Calculated properties

NbAu2Ag, (110) film, about 8 Å thick by PBEsol => lattice constant a 4.076 Å, lattice constant b 8.166 Å, mean distance to the nearest neighbour 2.813 Å, height between the outermost atoms 6.153 Å
Hf3GeO8 (I-42m, no. 121), lutetium-on-hafnium substitution (8-fold site), site fraction 1/12 by v2-sregTM (remark: doubtful: the moment doesn't fit the electron count, so bands are partly filled on this k-mesh) => calculated widest gap near the Fermi level 4.696 eV, calculated gap between filled and empty levels 0.000 eV
ordered Sn0.5Si0.5O2 (Cmmm, no. 65), germanium-on-silicon substitution, site fraction 1/4 by GW (G0W0@r2SCAN) => calculated widest gap near the Fermi level 4.246 eV, calculated gap between filled and empty levels 4.246 eV
Y3Sc5S8 (R-3m, no. 166), indium-on-scandium substitution (site 1 of 3), site fraction 1/10 by PET-OMat-S (machine-learned potential) => substitution energy 2.86 eV
Pb13SbSn2S16 (P1, no. 1) by AM05 (remark: doubtful) => largest spin moment on one atom 0.022 μB
Rh2Ni3 (Immm, no. 71) by PBEsol => lowest optical phonon at the zone centre (negative if imaginary) 109.1 cm⁻¹
La8SbPTe6 (C2/m, no. 12) by PET-MAD-S 1.6 (machine-learned potential) => transverse speed of sound in a polycrystal 2.063 km/s, elastic Debye temperature 213.2 K
TaMnCoAl (F-43m, no. 216) by MACE-MPA-0 (machine-learned potential) => longitudinal speed of sound in a polycrystal 5.856 km/s, transverse speed of sound in a polycrystal 3.133 km/s, elastic Debye temperature 441.9 K